First-principles data

Mn$_2$IrCo$_2$PdGa$_2$ [P$\bar{4}$m2, No. 115] | PBEsol | mean atomic volume 12.7 A^3/atom
Ti-Mo-Ni-Ru compound TiMoNiRu$_5$ [Pmm2, No. 25] | PBEsol | near-Fermi-level density of states (DOS, window half-width ≈ 0.2 eV) 0.875 states/eV per atom
Hf-Co compound HfCo$_7$ [P$\bar{6}$m2, No. 187] | HSE06 (remark: doubtful: it relaxed to a cell whose proportions differ from the given one's by over 8%) | magnetic moment per atom 1.47 μB/atom [lab value: HfCo7 (hexagonal): saturation moment per atom 0.997 μB]
lithium magnesium yttrium sulfide (Li$_2$MgY$_3$S$_6$) [C2/m, No. 12] | PET-OMat-S (machine-learned potential) | mean atomic volume 19.9 A^3/atom
Mn2Ni3Zn [P-3m1] | PET-OMat-S (machine-learned potential) | formation enthalpy -0.14 eV/atom
calcium cadmium phosphide (CaCd$_2$P$_2$) [P$\bar{3}$m1, No. 164], -2% (0001) biaxial strain | PBEsol | frequency of the lowest Γ-point optical mode (negative values denote imaginary frequencies) 81.31 cm⁻¹
iron niobium sulfide (FeNb$_2$S$_6$) [Cc, No. 9] | HISS (remark: doubtful: it includes the strain energy of another functional's geometry) | E − E(Cm order, 67% unlike pairs) -35.37 meV atom⁻¹
BaPdAgGa [R3m] | WC | near-Fermi-level density of states (DOS, window half-width ≈ 0.2 eV) 0.578 states/eV per atom | ⟨v$_F$⟩ 5.304 10⁵ m/s
Au5Ag4Bi [P3m1] | HISS | calculated E$_{gap}$ 0.00 eV
indium aluminum tungsten oxide (InAlW$_2$O$_8$) [P$\bar{3}$m1, No. 164] | PBEsol | n at 193 nm 2.047 | isotropically averaged refractive index n(λ → ∞) 1.869 | linear birefringence (e-ray index minus o-ray index) -0.068
ScPS4 [P-1], -2.25% biaxial strain in the (001) plane | r2SCAN+D3(BJ) | longest P bond length in the first coordination shell 2.052 Å | lattice strain Δd/d$_0$ of the (001) planes 1.726 %
barium zinc fluoride (Ba$_2$ZnF$_6$) [I4/mmm, No. 139], -1% (110) biaxial strain | PBEsol | ΔE vs. the undeformed cell 1.084 meV atom⁻¹ | avg. in-plane stress (+ = tension) -0.848 GPa